At the r²SCAN level, La₂MgIr₃P₄ (P-4m2) shows a formation energy of -1.1 eV per atom. At the r²SCAN level, LaNi2Ge (P63/mmc) shows a formation energy of -0.6 eV per atom. According to r2SCAN+rVV10, C₂₄H₃₀N₂O₆ (P1) has a formation energy of -0.2 eV per atom. At the r2SCAN+rVV10 level, K₂ScHCl₆ (C2/m) shows a formation energy of -2.1 eV per atom. According to r2SCAN+rVV10, CsAgZnSe₂ (Cmme) has a formation energy of -0.9 eV per atom. According to r2SCAN+rVV10, C₇H₁₈N₂ (Cmc2₁) has a formation energy of -0.2 eV per atom. At the r²SCAN level, Fe₃Pt (I4/mmm) shows a formation energy of -0.2 eV per atom. At the r2SCAN+rVV10 level, C₈H₈N₂S (P-1) shows a formation energy of 0.0 eV per atom. According to r²SCAN, Li₄MgPoO₆ (C2) has a formation energy of -1.9 eV per atom. At the r²SCAN level, Sc5Au4Ga (P4/mmm) shows a formation energy of -0.8 eV per atom. At the r²SCAN level, Y4NS3 (I4/mmm) shows a formation energy of -2.1 eV per atom. At the r²SCAN level, YGeSbO₅ (Pbca) shows a formation energy of -2.4 eV per atom. According to r²SCAN, YAgHfS₄ (Imma) has a formation energy of -1.7 eV per atom. At the r²SCAN level, Y2RhSi3 (P6/mmm) shows a formation energy of -1.0 eV per atom. At the r²SCAN level, Ti₃WB₄ (Pm) shows a formation energy of -0.9 eV per atom. At the r²SCAN level, SrPd₄Si₂ (P4₂/mnm) shows a formation energy of -0.7 eV per atom.